Task: estimate the transition-state theory on ωB97M-V//r²SCAN+rVV10 result for the reaction N-H* + Hf(NMe2)4 → N-Hf(NMe2)3* + HNMe2 (Hf(NMe2)4 = tetrakis(dimethylamido)hafnium) at a full inhibitor layer of (dimethylamino)trimethylsilane (bound by SiMe3(NMe2) + H* → SiC3H9* + C2H7N; 2.0 per nm²) on β-Si3N4(0001) with 6.0 OH/nm² and 6.0 NH/nm² (supercell area 1.50 nm², p_gas = 10 Pa) (remark: not checked against measurements; from a constrained structure, not a true saddle; the slab has a lower form; with estimated vibrations).
Answer: log10 of the forward rate constant from the adsorbed state (s⁻¹) at 250 °C -40.5